When monoclinic FrLiCO3 (P21/c, monoclinic) is calculated with DFT-r2SCAN, the C 2p PDOS per atom integrated over occupied states is 1.4, the occupied C 2p band center relative to the valence band maximum is -5.75 eV, the O 2p PDOS per atom integrated over occupied states is 4.9 and the occupied O 2p band center relative to the valence band maximum is -2.87 eV.
When trigonal CoRhAsO6 (P-31c, trigonal) is calculated with r2SCAN+U, the Co 3d PDOS per atom integrated over occupied states is 7.1, the centroid of the occupied Co 3d PDOS (EF = 0) is -3.14 eV, the Rh 4d PDOS per atom integrated over occupied states is 6.8, the centroid of the occupied Rh 4d PDOS (EF = 0) is -3.64 eV, the As 4s PDOS per atom integrated over occupied states is 0.7 and the centroid of the occupied As 4s PDOS (EF = 0) is -9.88 eV.
We ran DFT-r2SCAN on rhombohedral Sc4NiPt2Zn intermetallic (R-3m, rhombohedral) and found that its Sc 3d PDOS per atom integrated over occupied states is 1.9, its centroid of the occupied Sc 3d PDOS (EF = 0) is -2.50 eV, its Ni 3d PDOS per atom integrated over occupied states is 8.9, its centroid of the occupied Ni 3d PDOS (EF = 0) is -1.88 eV, its Pt 5d PDOS per atom integrated over occupied states is 9.0 and its centroid of the occupied Pt 5d PDOS (EF = 0) is -4.00 eV.
When orthorhombic VMnGe (vanadium manganese germanide) (Pnma, orthorhombic) is calculated with DFT-r2SCAN, the V 3d PDOS per atom integrated over occupied states is 4.0, the centroid of the occupied V 3d PDOS (EF = 0) is -1.93 eV, the Mn 3d PDOS per atom integrated over occupied states is 5.7, the centroid of the occupied Mn 3d PDOS (EF = 0) is -2.84 eV, the Ge 4s PDOS per atom integrated over occupied states is 1.4 and the centroid of the occupied Ge 4s PDOS (EF = 0) is -9.75 eV.
We ran DFT-r2SCAN on monoclinic BiIrS (bismuth iridium sulfide) (P21/c, monoclinic) and found that its Bi 6s PDOS per atom integrated over occupied states is 1.8, its occupied Bi 6s band center relative to the valence band maximum is -11.27 eV, its Bi 6p PDOS per atom integrated over occupied states is 3.0, its occupied Bi 6p band center relative to the valence band maximum is -3.59 eV, its Ir 5d PDOS per atom integrated over occupied states is 7.9 and its occupied Ir 5d band center relative to the valence band maximum is -2.94 eV.
We ran DFT-r2SCAN on tetragonal Ho2CdGe2 (holmium cadmium germanide) (P4/mbm, tetragonal) and found that its Ho 5d PDOS per atom integrated over occupied states is 2.3, its centroid of the occupied Ho 5d PDOS (EF = 0) is -2.45 eV, its Cd 4d PDOS per atom integrated over occupied states is 9.9, its centroid of the occupied Cd 4d PDOS (EF = 0) is -9.24 eV, its Ge 4s PDOS per atom integrated over occupied states is 1.4 and its centroid of the occupied Ge 4s PDOS (EF = 0) is -9.02 eV.
We ran DFT-r2SCAN on orthorhombic La2MoN3 (lanthanum molybdenum nitride) (Immm, orthorhombic) and found that its N 2p PDOS per atom integrated over occupied states is 3.9 and its centroid of the occupied N 2p PDOS (EF = 0) is -3.43 eV.
We ran DFT-r2SCAN on orthorhombic Dy2NiSn6 intermetallic (Cmmm, orthorhombic) and found that its Dy 5d PDOS per atom integrated over occupied states is 2.3, its centroid of the occupied Dy 5d PDOS (EF = 0) is -2.27 eV, its Ni 3d PDOS per atom integrated over occupied states is 8.9, its centroid of the occupied Ni 3d PDOS (EF = 0) is -2.10 eV, its Sn 5s PDOS per atom integrated over occupied states is 1.4 and its centroid of the occupied Sn 5s PDOS (EF = 0) is -7.42 eV.
We ran DFT-r2SCAN on hexagonal LaCo3Zn2 intermetallic (P6/mmm, hexagonal) and found that its Zn 3d PDOS per atom integrated over occupied states is 9.9 and its centroid of the occupied Zn 3d PDOS (EF = 0) is -7.61 eV.
We ran DFT-r2SCAN on tetragonal Rb6Au4F (rubidium gold fluoride) (P4/mnc, tetragonal) and found that its Rb 4p PDOS per atom integrated over occupied states is 6.0, its centroid of the occupied Rb 4p PDOS (EF = 0) is -12.98 eV, its Au 5d PDOS per atom integrated over occupied states is 9.9, its centroid of the occupied Au 5d PDOS (EF = 0) is -4.06 eV, its F 2p PDOS per atom integrated over occupied states is 5.8 and its centroid of the occupied F 2p PDOS (EF = 0) is -5.69 eV.
When rhombohedral potassium tetraselenoantimonate (R3c, rhombohedral) is calculated with r2SCAN+rVV10, the K 3p PDOS per atom integrated over occupied states is 6.0, the occupied K 3p band center relative to the valence band maximum is -13.02 eV, the Sb 5s PDOS per atom integrated over occupied states is 1.4, the occupied Sb 5s band center relative to the valence band maximum is -9.83 eV, the Sb 5p PDOS per atom integrated over occupied states is 2.6 and the Se 4p PDOS per atom integrated over occupied states is 4.8.
We ran DFT-r2SCAN on Na4ScU3N8 (R-3m) and found that its Sc 3d PDOS per atom integrated over occupied states is 1.3, its occupied Sc 3d band center relative to the valence band maximum is -2.93 eV, its U 6d PDOS per atom integrated over occupied states is 1.9, its occupied U 6d band center relative to the valence band maximum is -3.80 eV, its U 5f PDOS per atom integrated over occupied states is 2.6 and its occupied U 5f band center relative to the valence band maximum is -2.25 eV.
We ran DFT-r2SCAN on Ba3CaRu2O9 (P63/mmc) and found that its Ba 5p PDOS per atom integrated over occupied states is 5.9, its occupied Ba 5p band center relative to the valence band maximum is -11.53 eV, its Ru 4d PDOS per atom integrated over occupied states is 5.6, its occupied Ru 4d band center relative to the valence band maximum is -4.22 eV, its O 2p PDOS per atom integrated over occupied states is 5.1 and its occupied O 2p band center relative to the valence band maximum is -2.70 eV.
We ran r2SCAN+U on monoclinic Sr3CeTi4O12 (strontium cerium titanium oxide) (Pm, monoclinic) and found that its O 2p PDOS per atom integrated over occupied states is 5.0 and its centroid of the occupied O 2p PDOS (EF = 0) is -5.31 eV.
When rhombohedral Ag2GaAl2 intermetallic (R-3m, rhombohedral) is calculated with DFT-r2SCAN, the Al 3p PDOS per atom integrated over occupied states is 2.2 and the centroid of the occupied Al 3p PDOS (EF = 0) is -4.38 eV.
We ran DFT-r2SCAN on orthorhombic cadmium selenate (Pmn21, orthorhombic) and found that its Cd 4d PDOS per atom integrated over occupied states is 9.9, its occupied Cd 4d band center relative to the valence band maximum is -5.76 eV, its Se 4p PDOS per atom integrated over occupied states is 1.4, its occupied Se 4p band center relative to the valence band maximum is -5.17 eV, its O 2p PDOS per atom integrated over occupied states is 4.9 and its occupied O 2p band center relative to the valence band maximum is -2.17 eV.
We ran DFT-r2SCAN on cubic NiCo4S8 (nickel cobalt sulfide) (F-43m, cubic) and found that its Ni 3d PDOS per atom integrated over occupied states is 8.6, its centroid of the occupied Ni 3d PDOS (EF = 0) is -2.25 eV, its Co 3d PDOS per atom integrated over occupied states is 7.6, its centroid of the occupied Co 3d PDOS (EF = 0) is -1.94 eV, its S 3p PDOS per atom integrated over occupied states is 4.4 and its centroid of the occupied S 3p PDOS (EF = 0) is -3.90 eV.
We ran DFT-r2SCAN on orthorhombic Y5P4Se (Immm, orthorhombic) and found that its Y 4d PDOS per atom integrated over occupied states is 2.0, its P 3p PDOS per atom integrated over occupied states is 4.0, its centroid of the occupied P 3p PDOS (EF = 0) is -2.94 eV, its Se 4p PDOS per atom integrated over occupied states is 4.7 and its centroid of the occupied Se 4p PDOS (EF = 0) is -4.65 eV.
When cubic Y5Ru3Ga2 intermetallic (I213, cubic) is calculated with DFT-r2SCAN, the Ga 4p PDOS per atom integrated over occupied states is 2.2 and the centroid of the occupied Ga 4p PDOS (EF = 0) is -2.48 eV.
When tetragonal ScPdSn2 intermetallic (P4/mmm, tetragonal) is calculated with DFT-r2SCAN, the Sn 5p PDOS per atom integrated over occupied states is 2.7 and the centroid of the occupied Sn 5p PDOS (EF = 0) is -3.53 eV.
When tetragonal Sr2Pt3SnGe4 (strontium platinum tin germanide) (P-4m2, tetragonal) is calculated with DFT-r2SCAN, the Pt 5d PDOS per atom integrated over occupied states is 9.1, the centroid of the occupied Pt 5d PDOS (EF = 0) is -3.66 eV, the Sn 5s PDOS per atom integrated over occupied states is 1.4, the centroid of the occupied Sn 5s PDOS (EF = 0) is -7.80 eV, the Sn 5p PDOS per atom integrated over occupied states is 2.6 and the centroid of the occupied Sn 5p PDOS (EF = 0) is -4.23 eV.
We ran DFT-r2SCAN on monoclinic FePt3Sb8 (iron platinum antimonide) (P2/m, monoclinic) and found that its Sb 5p PDOS per atom integrated over occupied states is 3.3 and its centroid of the occupied Sb 5p PDOS (EF = 0) is -3.42 eV.
When monoclinic Ir3PtGe4 (iridium platinum germanide) (Pm, monoclinic) is calculated with DFT-r2SCAN, the Ge 4p PDOS per atom integrated over occupied states is 2.7 and the centroid of the occupied Ge 4p PDOS (EF = 0) is -4.24 eV.
When orthorhombic RbLaSiS4 (Pnma, orthorhombic) is calculated with r2SCAN+rVV10, the Rb 4p PDOS per atom integrated over occupied states is 6.0, the occupied Rb 4p band center relative to the valence band maximum is -9.91 eV, the La 5d PDOS per atom integrated over occupied states is 1.7, the La 4f PDOS per atom integrated over occupied states is 0.2, the occupied La 4f band center relative to the valence band maximum is -1.21 eV and the Si 3p PDOS per atom integrated over occupied states is 2.2.